DFT-r2SCAN gives orthorhombic TlBiO₂Cl₂ (Pmmn, No. 59) a formation energy of -1.1 eV per atom. DFT-HSE06 gives orthorhombic Na₂CdSe₂ (Ibam, No. 72) a calculated band gap of 2.2 eV. DFT-r2SCAN gives trigonal La₂IrPt (P-3m1, No. 164) a formation energy of -1.0 eV per atom. DFT-r2SCAN predicts that cubic Rb₂OsTaO₆ (Fm-3m, No. 225) has a largest atomic moment of 1.17 μB, a magnetisation of 0.00 T and a lead of parallel spins over the best other order of -194 meV per magnetic atom. DFT-r2SCAN gives orthorhombic Sc₂NiPdP₂ (Pmn2₁, No. 31) a volume of 15 Å³ per atom. DFT-r2SCAN predicts that orthorhombic Sc₃ZnC₄ (Immm, No. 71) has a net magnetic moment of 0.0 μB per atom. G₀W₀@r2SCAN (with r2SCAN's spin-orbit coupling added) gives tetragonal CsAlI₄ (I-4, No. 82) a calculated least direct gap by G0W0 with spin-orbit coupling of 5.76 eV and a calculated excess of the least direct gap over the band gap by G0W0 with spin-orbit coupling of 0.00 eV. DFT-r2SCAN predicts that Li5Ni3Ga4 (P-3m1) has a density of 5.46 g/cm³, an energy above competing phases of 3 meV/atom, a cohesive energy of 3.10 eV/atom and a states at Fermi level of 0.37 per eV per atom.